DFT results

Formula  Case  Theory  Remark  Result
O vacancy in the interfacial region of orthorhombic HfO2(100) on amorphous Al2O3  2.8 Å into the orthorhombic HfO2 from interface 2, at a site bonded to 4 Hf  r²SCAN  one site in one model; a nearby site is lower; a lower state of another sort isn't counted; the same calculation in HSE06 missed its lab check  position of the +2/0 level above the valence-band top of orthorhombic HfO2 2.98 eV
O vacancy in the interfacial region of orthorhombic HfO2(100) on amorphous SiO2  5.7 Å into the amorphous SiO2 from interface 1, at a site bonded to 2 Si  HISS  one site in one model; includes a wider rearrangement of the stack; not converged with the cell's size; the same calculation in HSE06 missed its lab check  position of the 0/-2 level above the valence-band top of orthorhombic HfO2 6.10 eV